Relaxed structures from a DFT study of Te on Si's site at the 90° Shockley partial in Si (Fd-3m)

They can include metastable forms and reference structures, such as a clean host or a free molecule. Learned potentials proposed many of the starting structures, and made any amorphous part.

The defect in the dipole's cell (Si575Te, charge +1, net moment 1 μB), relaxed in r2SCAN:
576
Lattice="18.8433 -18.9121 -0.0004 21.0148 18.9121 -0.0003 0 0 15.3992" pbc="T T T"
Si 16.458 -12.986 0.045
Si 23.083 -12.993 0.044
Si 18.673 -12.201 0.038
Si 25.255 -12.161 0.038
Si 11.928 -9.848 0.03
Si 14.168 -9.047 -0.002
Si 7.478 -6.657 0.048
Si 9.707 -5.787 0.045
Si 30.712 5.798 0.044
Si 32.946 6.664 0.048
Si 26.255 9.059 0.001
Si 28.496 9.855 0.029
Si 15.171 12.169 0.03
Si 21.757 12.211 0.036
Si 17.345 13 0.036
Si 23.972 12.999 0.046
Si 21.011 -16.151 0.098
Si 16.561 -15.345 0.084
Si 9.697 -3.371 0.066
Si 31.755 -2.883 0.116
Si 5.071 -2.748 0.105
Si 35.363 2.764 0.098
Si 8.649 2.898 0.127
Si 30.709 3.38 0.071
Si 4.343 3.568 0.1
Si 17.251 15.353 0.092
Si 23.875 15.358 0.088
Si 19.426 16.162 0.091
Si 37.946 -0.393 0.169
Si 2.487 0.404 0.186
Si 35.683 0.406 0.228
Si 4.744 -0.392 0.257
Si 31.261 -0.614 0.493
Si 9.095 0.62 0.53
Si 11.362 0.63 1.423
Si 29.013 -0.616 1.476
Si 15.738 -0.394 1.694
Si 26.416 -3.593 1.823
Si 13.147 -3.472 1.823
Si 19.888 -3.543 1.835
Si 28.629 -2.906 1.808
Si 15.446 -2.74 1.821
Si 22.121 -2.737 1.832
Si 22.362 -0.385 1.79
Si 17.998 0.397 1.762
Si 24.601 0.417 1.762
Si 18.281 2.745 1.818
Si 24.952 2.758 1.839
Si 11.776 2.911 1.783
Si 13.99 3.597 1.802
Si 20.517 3.552 1.834
Si 14.053 5.935 1.843
Si 15.293 -9.836 1.927
Si 21.944 -9.845 1.919
Si 28.519 -9.801 1.868
Si 17.524 -9.054 1.917
Si 24.14 -9.04 1.91
Si 30.737 -6.796 1.868
Si 17.554 -6.691 1.877
Si 24.156 -6.697 1.873
Si 13.084 -5.852 1.878
Si 19.786 -5.901 1.872
Si 26.362 -5.931 1.853
Si 27.252 3.502 1.854
Si 20.63 5.91 1.869
Si 27.33 5.877 1.894
Si 16.259 6.704 1.863
Si 22.862 6.702 1.881
Si 9.687 6.796 1.861
Si 16.282 9.048 1.902
Si 22.899 9.064 1.917
Si 11.904 9.802 1.868
Si 25.131 9.848 1.931
Si 18.479 9.853 1.914
Si 17.699 -16.141 2.015
Si 19.896 -15.347 2.014
Si 13.092 -13.013 1.976
Si 19.788 -12.992 1.968
Si 15.319 -12.207 1.963
Si 21.985 -12.198 1.962
Si 10.814 -9.023 1.957
Si 10.827 -6.618 1.959
Si 32.913 -5.98 1.956
Si 6.322 -5.887 1.979
Si 32.857 -3.647 2.021
Si 6.25 -3.515 2.016
Si 34.988 -2.759 2.02
Si 8.469 -2.649 2.026
Si 31.956 2.662 2.018
Si 5.442 2.768 2.034
Si 34.179 3.527 2.009
Si 7.57 3.661 2.04
Si 7.509 5.992 1.968
Si 29.592 6.633 1.96
Si 29.61 9.037 1.957
Si 18.445 12.207 1.955
Si 25.11 12.218 1.965
Si 20.642 13.003 1.965
Si 20.54 15.358 2.009
Si 22.737 16.152 2.019
Si 1.413 -0.4 2.1
Si 39.017 0.411 2.089
Si 34.611 -0.414 2.172
Si 5.816 0.423 2.202
Si 32.324 0.316 2.336
Si 8.092 -0.311 2.388
Si 12.372 -0.303 3.419
Si 28.03 0.319 3.472
Si 25.734 -0.395 3.625
Si 14.664 0.407 3.593
Si 29.647 -3.753 3.749
Si 25.414 -2.739 3.738
Si 12.024 -2.645 3.74
Si 19.062 -0.398 3.701
Si 21.308 0.413 3.718
Si 14.995 2.751 3.72
Si 17.217 3.54 3.745
Si 10.774 3.757 3.734
Si 18.638 -9.84 3.847
Si 25.225 -9.825 3.839
Si 27.421 -9.052 3.795
Si 14.169 -9.045 3.848
Si 20.853 -9.048 3.839
Si 14.196 -6.665 3.808
Si 20.88 -6.69 3.8
Si 27.421 -6.733 3.78
Si 29.64 -6.057 3.779
Si 16.449 -5.9 3.797
Si 23.094 -5.887 3.793
Si 16.546 -3.538 3.753
Si 23.193 -3.531 3.756
Si 18.805 -2.75 3.756
Si 28.392 2.662 3.756
Si 21.599 2.763 3.759
Si 23.859 3.556 3.769
Si 17.324 5.896 3.784
Si 23.966 5.917 3.805
Si 10.78 6.062 3.774
Si 12.999 6.738 3.773
Si 19.538 6.699 3.797
Si 26.22 6.685 3.822
Si 13.003 9.057 3.794
Si 19.573 9.057 3.833
Si 15.198 9.834 3.83
Si 21.788 9.85 3.846
Si 21.015 -16.15 3.944
Si 16.561 -15.344 3.931
Si 16.459 -12.985 3.892
Si 23.086 -12.99 3.893
Si 18.675 -12.199 3.887
Si 25.258 -12.158 3.887
Si 11.93 -9.845 3.88
Si 7.476 -6.653 3.9
Si 9.706 -5.786 3.895
Si 9.696 -3.37 3.916
Si 35.364 2.761 3.941
Si 30.725 3.385 3.909
Si 4.346 3.57 3.948
Si 30.719 5.801 3.892
Si 32.95 6.668 3.895
Si 26.254 9.063 3.855
Si 28.494 9.861 3.881
Si 15.171 12.168 3.873
Si 21.759 12.21 3.883
Si 17.344 13 3.884
Si 23.974 12.997 3.894
Si 17.25 15.353 3.933
Si 23.879 15.357 3.934
Si 19.426 16.162 3.939
Si 31.774 -2.887 3.957
Si 5.074 -2.749 3.953
Si 37.951 -0.393 4.019
Si 2.499 0.406 4.023
Si 8.648 2.897 3.977
Si 4.751 -0.393 4.1
Si 35.69 0.403 4.069
Si 31.326 -0.608 4.341
Si 9.091 0.619 4.381
Si 29.073 -0.614 5.311
Si 11.358 0.629 5.274
Si 15.734 -0.394 5.546
Si 28.646 -2.897 5.646
Si 22.41 -0.384 5.623
Si 17.992 0.398 5.616
Si 24.676 0.408 5.577
Si 11.775 2.91 5.634
Si 28.52 -9.798 5.717
Si 30.738 -6.788 5.713
Si 17.558 -6.688 5.726
Si 24.163 -6.692 5.721
Si 13.084 -5.851 5.728
Si 19.791 -5.898 5.72
Si 26.369 -5.922 5.7
Si 26.43 -3.584 5.666
Si 13.146 -3.471 5.674
Si 19.896 -3.539 5.683
Si 15.445 -2.739 5.671
Si 22.132 -2.733 5.678
Si 18.28 2.747 5.669
Si 24.971 2.753 5.682
Si 27.273 3.487 5.69
Si 13.989 3.597 5.654
Si 20.515 3.554 5.686
Si 14.053 5.936 5.694
Si 20.628 5.912 5.721
Si 27.338 5.867 5.737
Si 16.259 6.702 5.713
Si 22.861 6.704 5.734
Si 9.687 6.798 5.711
Si 16.284 9.045 5.748
Si 11.903 9.808 5.716
Si 13.098 -13.009 5.823
Si 19.793 -12.988 5.816
Si 15.325 -12.203 5.811
Si 21.989 -12.194 5.811
Si 15.297 -9.833 5.776
Si 21.949 -9.841 5.768
Si 17.528 -9.051 5.766
Si 10.815 -9.021 5.806
Si 24.144 -9.035 5.759
Si 10.827 -6.617 5.808
Si 32.918 -5.986 5.803
Si 6.32 -5.886 5.831
Si 7.508 5.993 5.818
Si 29.596 6.636 5.804
Si 29.611 9.039 5.806
Si 22.898 9.066 5.769
Si 18.48 9.85 5.762
Si 25.13 9.85 5.783
Si 18.45 12.203 5.799
Si 25.108 12.22 5.817
Si 20.646 13 5.812
Si 17.71 -16.136 5.859
Si 19.904 -15.343 5.861
Si 32.869 -3.655 5.858
Si 6.248 -3.513 5.868
Si 34.998 -2.76 5.867
Si 8.467 -2.648 5.877
Si 1.439 -0.398 5.937
Si 39.06 0.419 5.914
Si 31.968 2.667 5.859
Si 5.44 2.769 5.884
Si 34.19 3.532 5.853
Si 7.568 3.661 5.89
Si 20.548 15.355 5.851
Si 22.743 16.152 5.864
Si 34.641 -0.412 6.022
Si 5.808 0.422 6.054
Si 8.087 -0.311 6.24
Si 32.358 0.327 6.183
Si 12.369 -0.304 7.27
Si 28.069 0.314 7.324
Si 14.66 0.407 7.444
Si 19.078 -0.398 7.542
Si 25.764 -0.394 7.475
Si 27.422 -9.048 7.644
Si 20.885 -6.686 7.649
Si 27.423 -6.728 7.629
Si 29.642 -6.052 7.627
Si 16.452 -5.898 7.646
Si 23.099 -5.883 7.641
Si 29.649 -3.748 7.594
Si 16.549 -3.536 7.602
Si 23.202 -3.527 7.605
Si 18.81 -2.748 7.603
Si 25.426 -2.736 7.584
Si 12.023 -2.645 7.59
Si 21.334 0.41 7.55
Si 14.994 2.75 7.57
Si 28.405 2.661 7.605
Si 21.606 2.761 7.605
Si 17.215 3.542 7.596
Si 23.869 3.549 7.612
Si 10.773 3.758 7.584
Si 17.322 5.898 7.635
Si 10.779 6.063 7.624
Si 12.997 6.742 7.624
Si 19.537 6.701 7.648
Si 13.001 9.064 7.644
Si 16.469 -12.977 7.74
Si 23.085 -12.99 7.743
Si 18.682 -12.193 7.736
Si 25.257 -12.157 7.737
Si 11.933 -9.841 7.728
Si 18.643 -9.835 7.696
Si 25.226 -9.823 7.689
Si 14.172 -9.042 7.697
Si 20.857 -9.043 7.688
Si 14.198 -6.663 7.657
Si 9.705 -5.786 7.746
Si 30.735 3.398 7.743
Si 30.724 5.81 7.738
Si 23.971 5.912 7.652
Si 26.226 6.676 7.667
Si 32.956 6.674 7.742
Si 19.572 9.059 7.685
Si 26.256 9.058 7.703
Si 15.202 9.827 7.679
Si 21.787 9.852 7.698
Si 28.495 9.858 7.732
Si 15.18 12.158 7.714
Si 21.757 12.212 7.735
Si 17.354 12.991 7.73
Si 23.972 13 7.746
Si 21.012 -16.149 7.796
Si 16.578 -15.335 7.778
Si 7.476 -6.655 7.751
Si 9.695 -3.371 7.767
Si 31.782 -2.891 7.787
Si 5.071 -2.747 7.805
Si 38.019 -0.39 7.841
Si 35.386 2.775 7.781
Si 8.647 2.898 7.827
Si 4.344 3.57 7.799
Si 17.27 15.341 7.767
Si 23.876 15.359 7.787
Si 19.442 16.159 7.781
Si 2.488 0.405 7.882
Si 35.795 0.428 7.86
Si 4.744 -0.391 7.956
Si 31.34 -0.613 8.156
Si 9.089 0.62 8.231
Si 11.357 0.629 9.124
Si 29.085 -0.597 9.205
Si 15.738 -0.395 9.391
Si 24.678 0.405 9.421
Si 26.37 -5.918 9.55
Si 26.433 -3.578 9.519
Si 13.147 -3.472 9.523
Si 19.898 -3.538 9.531
Si 28.651 -2.885 9.492
Si 15.446 -2.74 9.52
Si 22.135 -2.733 9.525
Si 22.412 -0.385 9.469
Si 17.999 0.397 9.457
Si 18.282 2.746 9.516
Si 24.973 2.75 9.532
Si 11.775 2.911 9.483
Si 27.276 3.481 9.538
Si 13.989 3.597 9.503
Si 20.518 3.552 9.531
Si 14.052 5.936 9.542
Si 15.301 -9.826 9.626
Si 21.949 -9.84 9.618
Si 28.52 -9.796 9.566
Si 17.532 -9.047 9.616
Si 24.145 -9.034 9.609
Si 30.734 -6.777 9.566
Si 17.56 -6.685 9.575
Si 24.164 -6.689 9.571
Si 32.928 -6.004 9.647
Si 13.084 -5.852 9.578
Si 19.792 -5.896 9.569
Si 20.63 5.911 9.568
Si 27.34 5.862 9.587
Si 16.258 6.704 9.565
Si 22.863 6.702 9.58
Si 9.687 6.799 9.56
Si 16.283 9.048 9.603
Si 22.899 9.065 9.617
Si 11.903 9.815 9.569
Si 25.13 9.849 9.63
Si 18.48 9.852 9.615
Si 17.705 -16.137 9.714
Si 19.901 -15.344 9.714
Si 13.111 -12.99 9.671
Si 19.791 -12.989 9.668
Si 15.336 -12.193 9.66
Si 21.989 -12.195 9.662
Si 10.815 -9.023 9.656
Si 10.827 -6.618 9.658
Si 6.32 -5.886 9.68
Si 32.902 -3.672 9.666
Si 6.247 -3.514 9.718
Si 35.032 -2.777 9.703
Si 8.467 -2.648 9.728
Si 32.635 0.408 9.746
Si 32.002 2.708 9.683
Si 5.441 2.77 9.735
Si 34.22 3.557 9.698
Si 7.569 3.662 9.74
Si 7.509 5.994 9.668
Si 29.599 6.628 9.655
Si 29.612 9.035 9.657
Si 18.448 12.205 9.654
Si 25.108 12.219 9.666
Si 20.644 13.003 9.666
Si 20.544 15.359 9.707
Si 22.74 16.154 9.719
Si 1.423 -0.398 9.804
Si 34.813 -0.417 9.802
Si 39.033 0.416 9.791
Si 5.808 0.423 9.906
Si 8.087 -0.311 10.09
Si 12.372 -0.304 11.118
Si 28.025 0.316 11.204
Si 25.732 -0.397 11.342
Si 14.664 0.406 11.291
Si 25.419 -2.742 11.439
Si 12.024 -2.645 11.44
Si 19.073 -0.398 11.387
Si 21.326 0.411 11.393
Si 14.996 2.75 11.418
Si 17.217 3.54 11.444
Si 10.773 3.758 11.434
Si 18.639 -9.838 11.546
Si 25.224 -9.824 11.539
Si 27.421 -9.051 11.494
Si 14.171 -9.045 11.547
Si 20.854 -9.047 11.538
Si 14.197 -6.665 11.507
Si 20.881 -6.689 11.499
Si 27.414 -6.731 11.48
Si 29.634 -6.05 11.487
Si 16.451 -5.9 11.495
Si 23.095 -5.887 11.491
Si 29.611 -3.736 11.457
Si 16.548 -3.537 11.451
Si 23.196 -3.531 11.455
Si 18.809 -2.749 11.451
Si 28.392 2.657 11.464
Si 21.604 2.761 11.453
Si 23.866 3.55 11.458
Si 17.324 5.896 11.484
Si 23.969 5.912 11.5
Si 10.78 6.063 11.473
Si 12.998 6.74 11.472
Si 19.538 6.699 11.497
Si 26.224 6.678 11.513
Si 13.001 9.061 11.492
Si 19.573 9.057 11.535
Si 15.199 9.833 11.533
Si 21.787 9.851 11.546
Si 21.012 -16.15 11.648
Si 16.569 -15.341 11.633
Si 16.462 -12.982 11.593
Si 23.085 -12.99 11.593
Si 18.677 -12.197 11.587
Si 25.257 -12.157 11.587
Si 11.931 -9.846 11.579
Si 7.476 -6.655 11.6
Si 9.706 -5.787 11.595
Si 9.696 -3.371 11.616
Si 31.808 -3.067 11.628
Si 35.37 2.773 11.642
Si 30.734 3.36 11.595
Si 4.344 3.57 11.649
Si 30.728 5.789 11.584
Si 32.956 6.667 11.593
Si 26.256 9.058 11.551
Si 28.495 9.857 11.581
Si 15.175 12.168 11.578
Si 21.758 12.211 11.585
Si 17.349 12.995 11.586
Si 23.972 12.999 11.596
Si 17.26 15.346 11.635
Si 23.876 15.359 11.638
Si 19.432 16.164 11.641
Si 5.071 -2.748 11.655
Si 37.968 -0.39 11.727
Si 2.489 0.406 11.737
Si 8.648 2.898 11.677
Te 31.338 -0.528 11.817
Si 4.744 -0.392 11.807
Si 35.715 0.42 11.777
Si 9.091 0.62 12.081
Si 11.359 0.629 12.973
Si 28.741 -0.614 13.209
Si 15.739 -0.395 13.241
Si 22.387 -0.383 13.319
Si 18 0.396 13.306
Si 24.639 0.411 13.277
Si 11.776 2.911 13.333
Si 28.519 -9.798 13.417
Si 30.732 -6.788 13.417
Si 17.556 -6.69 13.426
Si 24.148 -6.703 13.423
Si 13.084 -5.853 13.427
Si 19.788 -5.9 13.419
Si 26.352 -5.942 13.406
Si 26.399 -3.609 13.376
Si 13.147 -3.472 13.372
Si 19.893 -3.541 13.381
Si 28.615 -2.923 13.387
Si 15.447 -2.74 13.369
Si 22.128 -2.735 13.375
Si 18.282 2.745 13.366
Si 24.96 2.753 13.382
Si 27.261 3.489 13.39
Si 13.99 3.596 13.352
Si 20.518 3.551 13.381
Si 14.053 5.935 13.392
Si 20.63 5.91 13.418
Si 27.335 5.867 13.435
Si 16.259 6.703 13.414
Si 22.862 6.702 13.429
Si 9.687 6.798 13.41
Si 11.903 9.806 13.416
Si 13.095 -13.007 13.527
Si 19.788 -12.992 13.519
Si 15.323 -12.205 13.513
Si 21.985 -12.2 13.512
Si 15.295 -9.834 13.477
Si 21.942 -9.847 13.468
Si 17.527 -9.052 13.466
Si 10.815 -9.025 13.505
Si 24.137 -9.044 13.46
Si 10.827 -6.62 13.508
Si 32.914 -5.988 13.508
Si 6.32 -5.886 13.53
Si 7.508 5.993 13.518
Si 29.598 6.621 13.501
Si 16.283 9.047 13.453
Si 29.612 9.03 13.503
Si 22.899 9.065 13.467
Si 25.13 9.848 13.48
Si 18.479 9.852 13.464
Si 18.447 12.205 13.507
Si 25.109 12.219 13.515
Si 20.643 13.003 13.515
Si 17.701 -16.139 13.567
Si 19.898 -15.347 13.565
Si 32.877 -3.65 13.602
Si 6.248 -3.514 13.567
Si 35.005 -2.762 13.568
Si 8.468 -2.648 13.577
Si 39.029 0.415 13.647
Si 31.958 2.696 13.573
Si 5.441 2.769 13.585
Si 34.192 3.535 13.56
Si 7.569 3.661 13.59
Si 20.542 15.358 13.561
Si 22.738 16.153 13.57
Si 1.42 -0.399 13.654
Si 34.631 -0.417 13.712
Si 5.809 0.422 13.756
Si 8.089 -0.311 13.94
Si 32.366 0.374 13.987
Si 12.373 -0.304 14.967
Si 14.666 0.406 15.141
Si 27.862 0.354 15.136
Si 19.068 -0.399 15.241
Si 25.623 -0.397 15.222
Si 27.418 -9.057 15.346
Si 27.415 -6.739 15.332
Si 29.635 -6.071 15.335
Si 16.449 -5.901 15.346
Si 23.087 -5.893 15.344
Si 29.637 -3.77 15.317
Si 16.547 -3.538 15.301
Si 23.18 -3.538 15.308
Si 18.807 -2.75 15.302
Si 25.398 -2.75 15.296
Si 12.025 -2.646 15.289
Si 21.319 0.411 15.252
Si 14.996 2.75 15.268
Si 28.36 2.677 15.323
Si 21.6 2.761 15.305
Si 17.218 3.54 15.294
Si 23.86 3.552 15.312
Si 10.774 3.758 15.283
Si 17.324 5.896 15.334
Si 10.78 6.063 15.323
Si 12.999 6.739 15.321
Si 19.538 6.699 15.347
Si 13.002 9.059 15.342
Si 18.636 -9.842 15.397
Si 25.221 -9.829 15.389
Si 20.85 -9.051 15.389
Si 14.196 -6.666 15.357
Si 20.874 -6.693 15.35
Si 23.968 5.914 15.351
Si 26.223 6.68 15.365
Si 19.573 9.057 15.385
Si 15.198 9.834 15.381
Si 21.787 9.851 15.396
